{"compound": "β-Si3N4", "system": "Au substituting for Si (AuSi), net magnetization 2 μB (q = +1), 1 μB (q = 0)", "method": "DD-r²SCAN + one-dimensional multiphonon theory with HSE06 coupling", "remark": "the spin is unsure; such values missed their lab check badly, and real capture can be far faster", "direct non-radiative multiphonon capture cross-section for holes at 300 K, defect initially in charge state 0 [cm²]": 2.7e-15}
{"compound": "monoclinic HfO2", "space_group": "P2_1/c", "system": "Os substituting for Hf (OsHf), net magnetization 2 μB (q = +2), 3 μB (q = +1)", "method": "r²SCAN + one-dimensional multiphonon theory with HSE06 coupling", "remark": "a lower electronic state was found; the carrier changes its orbital on the way; the host also self-traps holes; from an extrapolated curve; other routes probably dominate; such values missed their lab check badly, and real capture can be far faster", "direct non-radiative multiphonon capture cross-section for holes at 300 K, defect initially in charge state +1 [cm²]": 3.6e-19}
{"compound": "InGaZnO4", "space_group": "P2/m", "system": "W on Ga's site, with its cations ordered, net spin 0 μB at charge +3 and 1 μB at charge +2", "method": "HSE06 + one-dimensional multiphonon theory", "remark": "from an extrapolated curve; other routes probably dominate; such values missed their lab check badly, and real capture can be far faster", "electron capture cross section by direct multiphonon emission at 300 K for the defect in charge state +3 [cm²]": 5e-16, "electron capture cross section by direct multiphonon emission at 150 K for the defect in charge state +3 [cm²]": 9.6e-16, "electron capture cross section by direct multiphonon emission at 450 K for the defect in charge state +3 [cm²]": 3.3e-16, "direct multiphonon rate coefficient for electron capture at T = 300 K into the defect with initial charge q = +3 [cm³/s]": 1.2e-08, "Ea of the electron capture cross section around 300 K, defect initially in charge state +3 [eV]": -0.02}
{"compound": "4H-SiC", "space_group": "P6_3mc", "system": "C interstitial (C_i), net magnetization 1 μB (q = +1), 2 μB (q = 0)", "method": "DD-r²SCAN + one-dimensional multiphonon theory with HSE06 coupling", "remark": "the spin is unsure; from an extrapolated curve; other routes probably dominate; depends on where the coupling is taken; such values missed their lab check badly, and real capture can be far faster", "direct non-radiative multiphonon capture cross-section for holes at 300 K, defect initially in charge state 0 [cm²]": 2.2e-20}
{"compound": "Si", "system": "pair made of a monovacancy and a Li interstitial defect (V_Si–Li_i), net magnetization 3 μB (q = 0), 2 μB (q = -1)", "method": "DD-r²SCAN + one-dimensional multiphonon theory with HSE06 coupling", "remark": "the spin is unsure; the carrier changes its orbital on the way; from an extrapolated curve; such values missed their lab check badly, and real capture can be far faster", "electron capture cross section by direct multiphonon emission at 300 K for the defect in charge state 0 [cm²]": 1.9e-16}
{"compound": "wurtzite GaN", "space_group": "P63mc", "system": "Be on Ga's site, net spin 1 μB at charge 0 and 0 μB at charge -1", "method": "r²SCAN + one-dimensional multiphonon theory with HSE06 coupling", "remark": "one charge would lose its carrier to a band; this level is far from its measurements; from an extrapolated curve; other routes probably dominate; such values missed their lab check badly, and real capture can be far faster", "direct non-radiative multiphonon capture cross-section for holes at 300 K, defect initially in charge state -1 [cm²]": 2e-19}
{"compound": "ZnO (zinc oxide)", "system": "vacancy on the Zn sublattice (VZn), net magnetization 1 μB (q = -1), 0 μB (q = -2)", "method": "r²SCAN + one-dimensional multiphonon theory with HSE06 coupling", "remark": "such values missed their lab check badly, and real capture can be far faster", "electron capture cross section by direct multiphonon emission at 300 K for the defect in charge state -1 [cm²]": 1.9e-19}
{"compound": "zinc-blende GaP", "space_group": "F-43m", "system": "Ru on Ga's site, net spin 2 μB at charge -1 and 3 μB at charge -2", "method": "r²SCAN + one-dimensional multiphonon theory with HSE06 coupling", "remark": "the spin is unsure; such values missed their lab check badly, and real capture can be far faster", "electron capture cross section by direct multiphonon emission at 300 K for the defect in charge state -1 [cm²]": 5.6e-17}
{"compound": "ordered Hf0.5Zr0.5O2", "space_group": "Pc", "system": "W substituting for Hf (WHf), net magnetization 2 μB (q = -2), 1 μB (q = -3)", "method": "HISS + one-dimensional multiphonon theory with HSE06 coupling", "remark": "one charge is never the lowest (negative U); such values missed their lab check badly, and real capture can be far faster", "electron capture cross section by direct multiphonon emission at 300 K for the defect in charge state -2 [cm²]": 2e-20}
{"compound": "monoclinic ZrO2", "space_group": "P2_1/c", "system": "Co substituting for Zr (CoZr), net magnetization 4 μB (q = -1), 3 μB (q = -2)", "method": "r²SCAN + one-dimensional multiphonon theory with HSE06 coupling", "remark": "from an extrapolated curve; other routes probably dominate; such values missed their lab check badly, and real capture can be far faster", "electron capture cross section by direct multiphonon emission at 300 K for the defect in charge state -1 [cm²]": 2.1e-23}
{"compound": "HfSiO4", "space_group": "I4_1/amd", "system": "P substituting for Si (PSi), net magnetization 1 μB (q = -2), 0 μB (q = -3)", "method": "DD-r²SCAN + one-dimensional multiphonon theory with HSE06 coupling", "remark": "one charge is never the lowest (negative U); it has rearranged away from the named sites; one vibration describes it poorly; the repulsion is overstated; such values missed their lab check badly, and real capture can be far faster", "electron capture cross section by direct multiphonon emission at 300 K for the defect in charge state -2 [cm²]": 5e-21}
{"compound": "AlN (aluminum nitride)", "system": "C interstitial defect (C_i), total spin moment of 1 μB in the -1 charge state and 0 μB in the -2 charge state, with a metastable structure in the -1 charge state", "method": "HSE06 + one-dimensional multiphonon theory", "remark": "such values missed their lab check badly, and real capture can be far faster", "electron capture cross section by direct multiphonon emission at 300 K for the defect in charge state -1 [cm²]": 8.7e-22, "electron capture cross section by direct multiphonon emission at 150 K for the defect in charge state -1 [cm²]": 2e-22, "electron capture cross section by direct multiphonon emission at 450 K for the defect in charge state -1 [cm²]": 1.7e-21, "direct multiphonon rate coefficient for electron capture at T = 300 K into the defect with initial charge q = -1 [cm³/s]": 1.9e-14, "Ea of the electron capture cross section around 300 K, defect initially in charge state -1 [eV]": 0.05}